Calculations on a surface Mg atom (bonded to 5 O, and to N of the adsorbate; 0.2 Å above the adsorbate-free surface's top heavy atom; one of 3 alike) beside intact adsorbed ZrCp(NMe2)3 on clean (100) surface of MgO (areal coverage of 0.71 per square nanometer) with HSE06 ΔSCF on r2SCAN+rVV10 geometries (remark: its lab check passed, but had no case like this; its calibration, in a metal, may not carry over; a bond of the surface opens) yield a core-level Mg 2p3/2 binding energy (from the vacuum level of the adsorbate-free surface, calibrated to one measured line) of 53.67 eV.
Calculations on Zr$_2$InN [P6$_3$/mmc, #194] with r2SCAN + Boltzmann transport with electron-phonon scattering (remark: this method missed its lab check) yield a phonon-limited resistivity at 295 K (along a) of 29.2 μΩ cm, a phonon-limited resistivity at 295 K (along c) of 33.9 μΩ cm, a phonon-limited resistivity at 295 K (from the conductivity's mean over directions) of 30.6 μΩ cm and an electron mean free path at 295 K, as ρλ over the phonon-limited resistivity of 5.93 nm.
Calculations on a metal-ferroelectric-metal stack of (001)-oriented P4mm BaTiO$_3$ and Cr(001) electrodes at zero bias (17 cation planes thick, ending in BaO, bcc Cr strained to fit the film, abrupt single-domain model, polarity named as it started, at the interface that the polarization points toward) with r2SCAN+rVV10 (remark: not checked against measurements; the film lost most of its polarization as it relaxed) yield a distance from the film's outermost cations to the electrode's first plane of 2.55 Å, a buckling of the electrode's first plane of 0.40 Å, a Bader charge of the nearer half of the electrode of 2.10 e/nm², a mean Bader charge of the film's outermost O of -1.25 e and a greatest height of the film's O beyond its outermost cations of 0.60 Å.
With r2SCAN+rVV10, we obtain for an individual H atom on the (0001) surface of Ru (remark: the program warned about an electronic state) a distance to the nearest Ru atom (at its lowest site) of 1.89 Å, a height above the clean surface's outermost atom (at its lowest site) of 1.07 Å, a Bader charge (at its lowest site) of -0.29 e, a magnitude of its Hirshfeld spin moment (at its lowest site) of 0.00 μB and an energy in the hcp hollow less that in the fcc hollow of 0.043 eV.